Computed values

According to PBEsol, the band of the O-H stretch of weakly hydrogen-bonded OH bonded to Si (the lower in wavenumber of 2 such; one mode per cell) at the reacting site after the step Mg-O-H* + HfCl4 → Mg-O-HfCl3* + HCl (earlier: MgCp2 binds at O-H and loses Cp as CpH, then H2O replaces the grafted group's Cp with OH, releasing CpH) on Q³ α-cristobalite SiO₂(101) surface (4.9 SiOH nm⁻²) (1.6 nm² surface cell) (remark: not checked against measurements; the product may have lower forms) has an infrared intensity (per cell, field normal to the surface) of 330 km/mol.
According to HSE06, C on O's site next to Sr on Hf's site in monoclinic HfO2 (P21/c) (charge -1, spin 1/2, on the O site with 3 Hf at a mean 2.08 Å, about C1 symmetry, nucleus: Hf with 7 O at 2.05 to 2.21 Å, 3.04 Å from the atom with the most spin) has a net spin on the atom (in its Voronoi cell) of 0.009 electrons and a net d spin on the atom (in its PAW sphere) of 0.007 electrons.